Formula & Symmetry & Theory & Result & experiment \\
\hline
Os2VSi & Fm-3m, No. 225 & r2SCAN & ρ_calc 14.59 g/cm^3; decomposition energy (negative if stable) -32 meV atom⁻¹; E_coh 6.81 eV atom⁻¹; N(EF) 0.39 per eV per atom & - \\
BaScGe2 & Cmcm & PBEsol & ρ_calc 5.15 g/cm^3; decomposition energy (negative if stable) 168 meV atom⁻¹; N(EF) 0.46 per eV per atom & - \\
Ca2LuO2N & I4/mmm, No. 139 & r2SCAN & ρ_calc 6.12 g/cm^3; decomposition energy (negative if stable) 49 meV atom⁻¹; E_coh 5.95 eV atom⁻¹ & - \\
Mg3Ga2B10 & P6/mmm, No. 191 & r2SCAN & ρ_calc 3.80 g/cm^3; decomposition energy (negative if stable) 199 meV atom⁻¹; E_coh 4.81 eV atom⁻¹; N(EF) 0.16 per eV per atom & - \\
Cs2RbSrSiS4Br & P2_1/c, No. 14 & r2SCAN & ρ_calc 3.42 g/cm^3; decomposition energy (negative if stable) 15 meV atom⁻¹; E_coh 3.85 eV atom⁻¹ & - \\
IrCuSb & P6_3/mmc, No. 194 & r²SCAN+rVV10 & ρ_calc 12.94 g/cm^3; E_coh 4.65 eV atom⁻¹; N(EF) 0.47 per eV per atom & - \\
TaTc & Pm-3m, No. 221 & r2SCAN & ρ_calc 14.52 g/cm^3; decomposition energy (negative if stable) -181 meV atom⁻¹; E_coh 7.69 eV atom⁻¹; N(EF) 0.21 per eV per atom & - \\
Bi3Co3O11 & Pn-3, No. 201 & r2SCAN & ρ_calc 9.05 g/cm^3; decomposition energy (negative if stable) -10 meV atom⁻¹; E_coh 4.26 eV atom⁻¹; N(EF) 0.18 per eV per atom & - \\
CdInGaSnN4 & Pc, No. 7 & r²SCAN+rVV10 & ρ_calc 6.83 g/cm^3; decomposition energy (negative if stable) 54 meV atom⁻¹; E_coh 3.86 eV atom⁻¹ & - \\
wurtzite GeSi & P63mc & r²SCAN+rVV10 & ρ_calc 3.95 g/cm^3; decomposition energy (negative if stable) 27 meV atom⁻¹; E_coh 4.41 eV atom⁻¹ & - \\
K2HfTe2Cl & P-3m1, No. 164 & PBEsol & ρ_calc 5.11 g/cm^3; decomposition energy (negative if stable) 33 meV atom⁻¹; N(EF) 0.35 per eV per atom & - \\
Ba2La2MgTi3O12 & R-3m, No. 166 & r2SCAN & ρ_calc 6.09 g/cm^3; decomposition energy (negative if stable) 23 meV atom⁻¹; E_coh 6.55 eV atom⁻¹ & - \\
BaTlBi & P3m1 & r²SCAN+rVV10 & ρ_calc 8.14 g/cm^3; decomposition energy (negative if stable) -14 meV atom⁻¹; E_coh 3.13 eV atom⁻¹ & - \\
Ta2Si & I4/mcm & PBEsol & ρ_calc 13.65 g/cm^3; decomposition energy (negative if stable) -2 meV atom⁻¹; N(EF) 0.51 per eV per atom & density 13.54 g/cm³ (tetragonal, theoretical density) \\
Ba6V4SeS15 & Cc & r2SCAN & ρ_calc 3.45 g/cm^3; decomposition energy (negative if stable) 15 meV atom⁻¹; E_coh 4.67 eV atom⁻¹ & - \\
Y3As2Se & Immm & r2SCAN & ρ_calc 5.62 g/cm^3; decomposition energy (negative if stable) -7 meV atom⁻¹; E_coh 5.39 eV atom⁻¹; N(EF) 0.26 per eV per atom & - \\